Simulation summary

## bare W(110), O atom (in C8H10O2Ru; bonded to C, and to 2 W of the surface) of reacted tricarbonyl(2,3-dimethylbutadiene)ruthenium (split into C8H10O2Ru (on W) and CO (on W)), coverage 0.88 per nm²
r²SCAN ΔSCF on r²SCAN+rVV10 geometries results
remark: not checked against measurements; other products may be lower
core-level O 1s binding-energy shift (relative to O bonded to C in gaseous Ru(dmbd)(CO)3, after adding the adsorbate-free surface's work function): -3.02 eV
initial-state part of the O 1s shift (relative to O bonded to C in gaseous Ru(dmbd)(CO)3, after adding the adsorbate-free surface's work function): 0.08 eV
final-state (screening) part of the O 1s shift (relative to O bonded to C in gaseous Ru(dmbd)(CO)3, after adding the adsorbate-free surface's work function): -3.10 eV

## α-cristobalite SiO<sub>2</sub>(101) slab with single (Q3) silanols at a coverage of 4.9 nm⁻², O atom (in CHNO; bonded to C; accepting 2 H bonds from O) of reacted HNCO (turned into CH2NO2 (with OH from the slab, on Si)), adsorbed at an areal density of 0.61/nm²
PBEsol ΔSCF on r²SCAN+rVV10 geometries results
remark: not checked against measurements; other products may be lower
core-level O 1s binding-energy shift (relative to O bonded to C in gaseous HNCO): -2.45 eV

## clean Mo(110), O atom (bonded to C and Al, and to 2 Mo of the surface) of intact adsorbed AlMe2(OiPr), adsorbed at an areal density of 0.89/nm²
r²SCAN ΔSCF on r²SCAN+rVV10 geometries results
remark: not checked against measurements; at best metastable, as a reacted form is lower
core-level O 1s binding-energy shift (relative to O bonded to C and Al in gaseous AlMe2(OiPr), after adding the adsorbate-free surface's work function): -0.07 eV
initial-state part of the O 1s shift (relative to O bonded to C and Al in gaseous AlMe2(OiPr), after adding the adsorbate-free surface's work function): 2.80 eV
final-state (screening) part of the O 1s shift (relative to O bonded to C and Al in gaseous AlMe2(OiPr), after adding the adsorbate-free surface's work function): -2.87 eV

## a-Al<sub>2</sub>O<sub>3</sub>/a-In<sub>3</sub>GaZn<sub>2</sub>O<sub>8</sub> stack, O atom (bonded to 3 Al at 1.77 to 1.84 Å; 4.7 Å into the amorphous Al2O3 from the interface) in a stack
r²SCAN ΔSCF on HSE06 geometries results
remark: atoms' shifts narrowly missed their lab check; one small model of the interface; includes this model's interface dipole
core-level O 1s binding-energy shift (relative to the mean line inside the amorphous In3GaZn2O8): 1.44 eV

## monoclinic ZrO2 (space group P21/c), In on Zr's site, charge -1, atom: O with 3 Zr at 2.12 to 2.22 Å and 1 In at 2.40 Å, 2.4 Å from the defect
PBEsol ΔSCF on r²SCAN geometries results
remark: such values missed their lab check
core-level O 1s binding-energy shift (relative to the same site in the perfect crystal): -0.49 eV
core-level O 1s binding-energy shift (relative to the mean over O's sites in the perfect crystal): -0.26 eV

## amorphous HfO<sub>2</sub> sandwiched between two W(110) electrodes, O atom (bonded to 3 Hf at 2.04 to 2.27 Å; 3.5 Å into the amorphous HfO2 from the electrode's outer plane) in a stack
r²SCAN ΔSCF results
remark: atoms' shifts narrowly missed their lab check; one small model of the interface; the stack has a lower, rebuilt form; the shift's zero is unsure by a few tenths of an eV
core-level O 1s binding-energy shift (relative to the mean line 3 to 5.5 Å from the metal in the amorphous HfO2): 0.18 eV

## TiN(001)–amorphous HfO<sub>2</sub>–TiN(001) junction, added O atom (bonded to 1 Ti at 1.89 Å and 2 Hf at 2.00 to 2.05 Å; 1.7 Å into the amorphous HfO2 from the electrode's outer plane) at interstitial O (1.7 Å into the amorphous HfO2 from the electrode's outer plane) in a stack
r²SCAN ΔSCF results
remark: atoms' shifts narrowly missed their lab check; one small model of the interface; the stack has a lower, rebuilt form; includes a wider rearrangement of the stack; atoms move off their sites; the shift's zero is unsure by a few tenths of an eV
core-level O 1s binding-energy shift (relative to the mean line 3 to 5.5 Å from the metal in the amorphous HfO2 without the defect): -0.90 eV

## amorphous form of Ga<sub>2</sub>O<sub>3</sub>, O atom (neighbours Ga at 1.83 Å (which has 4 O), Ga at 1.87 Å (4 O), Ga at 1.92 Å (5 O)), pristine, quenched model 2
LAK ΔSCF on r²SCAN geometries results
remark: not checked against measurements; a learned potential made the glass
core-level O 1s binding-energy shift (relative to its element's mean in the defect-free film): -0.07 eV

## (0001)-oriented β-Si<sub>3</sub>N<sub>4</sub> with surface concentrations of 6.0 × 10¹⁴ NH<sub>2</sub>/cm² and 6.0 × 10¹⁴ NH/cm², O atom (in CO; bonded to C; accepting an H bond from N) of reacted CO (turned into CH2NO (with NH2 from the slab, on Si)), adsorbed at an areal density of 0.67/nm²
r²SCAN ΔSCF on r²SCAN+rVV10 geometries results
remark: not checked against measurements; other products may be lower; less sure, as electrons probably drifted into a level that the hole pulls down
core-level O 1s binding-energy shift (relative to O bonded to C in gaseous CO): -7.82 eV
final-state (screening) part of the O 1s shift (relative to O bonded to C in gaseous CO): -3.28 eV

## amorphous InGaZnO<sub>4</sub> with a low mass density of 5.53 g cm⁻³, O atom (of a hydroxyl; neighbours In at 2.12 Å (which has 6 O), In at 2.23 Å (5 O), In at 2.58 Å (5 O); H at 0.978 Å; 0.98 Å from the defect) at interstitial H (charge -1; as a hydroxyl; nearest metals Ga at 2.4 Å, In at 2.6 Å, In at 2.7 Å, Ga at 2.7 Å and Ga at 2.9 Å)
LAK ΔSCF on r²SCAN geometries results
remark: a learned potential made the glass; metals trap two of the electrons, and in HSE06 such forms are almost never as stable as charge +1; without the cell's charged background, about 0.2 eV higher per unit of positive charge
core-level O 1s binding-energy shift (relative to its element's mean in the defect-free film): 0.75 eV

## amorphous In2O3, O atom (neighbours In at 2.02 Å (which has 4 O), In at 2.06 Å (6 O), In at 2.10 Å (5 O); 2.45 Å from the defect) at an O vacancy holding one H (charge +1; as H on metal; the missing O was bonded to 4 In; nearest metals In at 2.0 Å, In at 2.5 Å, In at 2.6 Å, In at 3.0 Å and In at 3.7 Å)
r²SCAN ΔSCF results
remark: not checked against measurements; a learned potential made the glass; without the cell's charged background, about 0.2 eV higher per unit of positive charge
core-level O 1s binding-energy shift (relative to its element's mean in the defect-free film): 0.34 eV

## Si(100)-(2×1) with the dangling bond of every dimer atom saturated by one Cl, O atom (in C3H6O; bonded to C, and to Si of the surface) of reacted acetone (inserted into a surface Si-Si bond), adsorbed at an areal density of 0.85/nm²
HSE06 ΔSCF on r²SCAN+rVV10 geometries results
remark: not checked against measurements; other products may be lower
core-level O 1s binding-energy shift (relative to O bonded to C in gaseous acetone): -0.68 eV

## amorphous In-Ga-Zn oxide (In:Ga:Zn = 1:2:1), O atom (neighbours Ga at 1.85 Å (which has 4 O), Ga at 1.86 Å (5 O), In at 2.23 Å (6 O)), defect-free, quenched sample 1
LAK ΔSCF on r²SCAN geometries results
remark: not checked against measurements; a learned potential made the glass
core-level O 1s binding-energy shift (relative to its element's mean in the defect-free film): -0.22 eV

## SiO<sub>2</sub>/GaN stack with interfaces on the polar GaN faces, O atom (bonded to 2 Si at 1.63 Å with an angle of 130°; 5.0 Å from the defect's centre; 4.4 Å into the amorphous SiO2 from the interface at the Ga face (0001) of GaN) at an O vacancy (charge 0; 3.6 Å into the amorphous SiO2 from the interface at the Ga face (0001) of GaN) in a stack
HSE06 ΔSCF results
remark: atoms' shifts narrowly missed their lab check; one small model of the interface
core-level O 1s binding-energy shift (relative to the same atom without the defect): -0.09 eV

## amorphous In-Ga-Zn oxide (In:Ga:Zn = 5:1:3), O atom (neighbours In at 2.08 Å (which has 5 O), In at 2.16 Å (6 O), In at 2.19 Å (5 O), In at 2.33 Å (6 O); 2.54 Å from the defect) at an O vacancy (charge 0; the missing O was bonded to 3 In and 1 Zn; nearest metals Zn at 1.6 Å, In at 2.0 Å, In at 2.2 Å, In at 2.4 Å and In at 3.6 Å)
LAK ΔSCF on r²SCAN geometries results
remark: not checked against measurements; a learned potential made the glass; it may ionize in a larger cell
core-level O 1s binding-energy shift (relative to its element's mean in the defect-free film): 0.01 eV

## amorphous indium gallium oxide with an atomic In:Ga ratio of 1:5, O atom (neighbours Ga at 1.86 Å (which has 4 O), Ga at 1.93 Å (4 O), Ga at 1.94 Å (4 O); 2.1 Å from the defect) at an O vacancy (charge +2; the missing O was bonded to 3 Ga; nearest metals Ga at 2.0 Å, Ga at 2.2 Å, Ga at 2.3 Å, Ga at 3.2 Å and Ga at 3.9 Å)
LAK ΔSCF on r²SCAN geometries results
remark: not checked against measurements; a learned potential made the glass; without the cell's charged background, about 0.2 eV higher per unit of positive charge
core-level O 1s binding-energy shift (relative to its element's mean in the defect-free film): 0.93 eV